Crystal & Case & Functional & Remark & Result \\
\hline
α-cristobalite SiO$_{2}$(101) with a single-silanol density of 4.9 nm⁻² & reaction O-SiH2(NEt2)* + O → O-SiH2(NEtCHMe)* + OH (hydrogen abstraction by a radical; following O-H* + SiH2(NEt2)2 → O-SiH2(NEt2)* + HNEt2; the grafted Si is bonded to one O of the surface), calculated in a cell of 1.63 square nanometers & r²SCAN+rVV10 & - & change in the cell's outward dipole (after the step, with any gaseous product gone, from the surface before the step) 0.04 e Å \\
Ge(110) with a single hydrogen atom chemisorbed on each first-layer germanium atom & etch step (*Ge)(*GeH)2Ge(OCH3) + H2O(g) → (*Ge)(*GeH)Ge(OCH3)(OH) + *GeH2 (H2O breaking the Ge-Ge chain bond), computational cell spanning 1.36 nm² in the surface plane & r²SCAN+rVV10 & - & change in the cell's outward dipole (at the transition state, from the surface before the step) 0.04 e Å; Hirshfeld charge of the reacting O atom (at the transition state) -0.18 e; Hirshfeld charge of the reacting H atom (at the transition state) 0.03 e; change in the cell's outward dipole (with the products adsorbed, from the surface before the step) -0.04 e Å \\
a-Si$_{2}$N$_{2}$O (1.7 NH$_{2}$ nm⁻², 3.4 OH nm⁻², 3.4 NH nm⁻²) & etch step (*O)2Si(OH)2 + H2O(g) → (*O)Si(OH)3 + *OH (H2O breaking the Si-O back bond; once the site has reacted with 1 H2O), Si center with Si-O distances of 1.60, 1.63, 1.63 and 1.63 Å before reaction, 1.60 Å bond cleaved, 1.18 nm² simulation cell & r²SCAN+rVV10 & its edge-sharing tetrahedra may be unusually reactive; one patch of a glass that a learned potential made; one site of one small amorphous model; the surface is metastable, as it has a lower form & change in the cell's outward dipole (with the products adsorbed, from the surface before the step) 0.02 e Å \\
Si(110) with a single hydrogen atom chemisorbed on each first-layer silicon atom & etch step (*Si)SiF3 + F2(g) → *SiF + SiF4(g) (F2 breaking the last Si-Si back bond; once the site has reacted with 2 HF), computational cell spanning 1.25 nm² in the surface plane & r²SCAN+rVV10 & may include the relief of strain in an etched pit & change in the cell's outward dipole (after the step, with any gaseous product gone, from the surface before the step) 0.12 e Å \\